Calculated properties

1. hydrogen-terminated Ge(001)-2×1 surface, neutral Bi atom on Ge's site, 1.28 nm² simulation cell: HSE06-D3(BJ)//r²SCAN+rVV10 (remark: r2SCAN+rVV10 missed its lab check; includes a rearrangement of the surface) segregation energy from the ninth atomic layer to the top atomic layer (negative if favourable) -0.36 eV
2. H-covered Si(001)-2×1, strained by +3.0% in its plane, neutral S atom on Si's site, 2.51 nm² cell: r²SCAN+rVV10 (remark: this method missed its lab check; may include the trapping of the dopant's carrier) segregation energy from the ninth atomic layer to the top atomic layer (negative if favourable) 0.29 eV, segregation energy from the ninth atomic layer to the third atomic layer (under a dimer row) (negative if favourable) -0.32 eV, segregation energy from the ninth atomic layer to the fourth atomic layer (under a dimer row) (negative if favourable) -0.11 eV, segregation energy from the ninth atomic layer to the top atomic layer, with that site's H gone to the gas as ½ H2 (negative if favourable) -1.21 eV
3. hydrogen-covered Si(001) (2×1 reconstruction, lateral strain −3.0%), neutral Al atom on Si's site, computational cell spanning 2.22 nm^2: HSE06-D3(BJ)//r²SCAN+rVV10 (remark: r2SCAN+rVV10 missed its lab check; its electronic state is in doubt) segregation energy from the ninth atomic layer to the top atomic layer (negative if favourable) -0.30 eV, segregation energy from the ninth atomic layer to the third atomic layer (between the dimer rows) (negative if favourable) -0.27 eV, segregation energy from the ninth atomic layer to the third atomic layer (under a dimer row) (negative if favourable) 0.12 eV, segregation energy from the ninth atomic layer to the fourth atomic layer (between the dimer rows) (negative if favourable) -0.14 eV, segregation energy from the ninth atomic layer to the fourth atomic layer (under a dimer row) (negative if favourable) 0.19 eV, segregation energy from the ninth atomic layer to the sixth atomic layer (negative if favourable) 0.01 eV
4. hydrogen-passivated silicon (001) 2×1 surface at +1.5% strain parallel to the surface, neutral Te atom on Si's site, 2.44 nm² simulation cell: rev-vdW-DF2//r²SCAN+rVV10 (remark: r2SCAN+rVV10 missed its lab check) segregation energy from the ninth atomic layer to the top atomic layer (negative if favourable) -0.70 eV, segregation energy from the ninth atomic layer to the second atomic layer (negative if favourable) -0.39 eV, segregation energy from the ninth atomic layer to the third atomic layer (between the dimer rows) (negative if favourable) -0.09 eV, segregation energy from the ninth atomic layer to the fourth atomic layer (between the dimer rows) (negative if favourable) -0.09 eV, segregation energy from the ninth atomic layer to the fourth atomic layer (under a dimer row) (negative if favourable) 0.23 eV, segregation energy from the ninth atomic layer to the sixth atomic layer (negative if favourable) 0.00 eV